Computed values

bare (100)-oriented silicon surface with asymmetric dimers in a primitive (2×2) pattern, Zr atom (in Cl2Zr; bonded to 2 Cl, and to 3 Si of the surface) of reacted ZrCl4 (split into Cl2Zr (on Si) and 2 × Cl (on Si)), adsorbed at an areal density of 0.85/nm²
functional: r2SCAN ΔSCF on r2SCAN+rVV10 geometries
remark: not checked against measurements; other products may be lower; less sure for a transition metal in a compound
Zr 3d5/2 binding-energy shift excluding final-state relaxation, relative to Zr coordinated to 4 Cl in gaseous ZrCl4: -0.95 eV